Simulation summary

formula & symmetry & method & calculated electronic band gap [eV] \\
\hline
TaWO5 & P-1 & DFT-HSE06 & 1.25 \\